Calculated properties

BiHg₃Li₄ (I4/mmm, no. 139) by r2SCAN meta-GGA -> atomic volume 19.8 A^3/atom
Ga₂PdSr (R3̄m, no. 166) by r2SCAN meta-GGA -> atomic volume 22.6 A^3/atom
CeLa₃Na₄S₈ (R3̄m, no. 166) by r2SCAN+rVV10 -> atomic volume 25.0 A^3/atom
Mg3RhIr2In3 (P-62m) by r2SCAN meta-GGA -> atomic volume 17.7 A^3/atom